## Mg1 Se8 Zn7 (F-43m, No. 216), scandium on the zinc site, alloy with ordered site occupancy, 4b crystallographic site with 4 adjacent selenium atoms, 2.47 Å away on average
HSE06 results
nearest-neighbour Sc–Se distance, charge state +1: 2.56 Å
Sc displacement from the ideal lattice site, charge state +1: 0.03 Å